DFT results

HSE06 on r2SCAN geometries run on a-InGaZnO4 obtained at a quenching rate of 3 K ps⁻¹, O atom (bonded to 1 In, 1 Ga and 1 Zn; to 2 In, 1 Ga and 1 Zn without the defect; 3.51 Å from the defect) at interstitial H (charge -1; as a hydroxyl; nearest metals Zn at 2.5 Å, Zn at 2.6 Å, Ga at 2.7 Å, Zn at 2.8 Å and Ga at 3.2 Å) (remark: such values missed their lab check; a learned potential made the glass; metals trap two of the electrons, and in HSE06 such forms are almost never as stable as charge +1; includes a lasting rearrangement of the glass) finished: quadrupole coupling C_Q of ¹⁷O = 4.89 MHz
r²SCAN run on non-crystalline In–Ga–Zn oxide with [In]:[Ga]:[Zn] = 1:1:2, O atom (bonded to 2 Ga and 1 Zn at 1.82 to 1.97 Å), no defects, quench #5 (remark: such values missed their lab check; a learned potential made the glass) finished: quadrupole coupling C_Q of ¹⁷O = 5.81 MHz, field-gradient asymmetry η = 0.25
r²SCAN run on non-crystalline In–Ga–Zn oxide with [In]:[Ga]:[Zn] = 2:1:1, O atom (bonded to 2 Ga and 1 Zn at 1.89 to 1.93 Å), no defects, quench #6 (remark: such values missed their lab check; a learned potential made the glass) finished: quadrupole coupling C_Q of ¹⁷O = 4.87 MHz, field-gradient asymmetry η = 0.49
r²SCAN run on non-crystalline In–Ga–Zn oxide with [In]:[Ga]:[Zn] = 3:1:1, O atom (bonded to 1 In and 2 Ga; 3.94 Å from the defect) at interstitial H (charge +1; as a hydroxyl; nearest metals In at 2.5 Å, In at 2.8 Å, In at 2.9 Å, In at 3.1 Å and In at 3.1 Å) (remark: such values missed their lab check; a learned potential made the glass) finished: quadrupole coupling C_Q of ¹⁷O = 5.62 MHz, field-gradient asymmetry η = 0.23
r²SCAN run on amorphous In-Ga-Zn oxide (In:Ga:Zn = 5:1:3), O atom (bonded to 2 Ga and 1 Zn; 3.88 Å from the defect) at interstitial H (charge +1; as a hydroxyl; nearest metals Zn at 2.4 Å, In at 2.6 Å, Ga at 2.6 Å, In at 2.8 Å and In at 3.1 Å) (remark: such values missed their lab check; a learned potential made the glass) finished: quadrupole coupling C_Q of ¹⁷O = 4.48 MHz, field-gradient asymmetry η = 0.52
LAK on r2SCAN geometries run on amorphous ternary oxide containing indium and zinc in a mole ratio of 1 to 3, O atom (bonded to 2 In and 2 Zn; 3.08 Å from the defect) at interstitial H (charge +1; as a hydroxyl; nearest metals Zn at 2.4 Å, Zn at 2.5 Å, Zn at 2.6 Å, In at 2.7 Å and Zn at 2.8 Å) (remark: such values missed their lab check; a learned potential made the glass; includes a lasting rearrangement of the glass) finished: quadrupole coupling C_Q of ¹⁷O = 1.99 MHz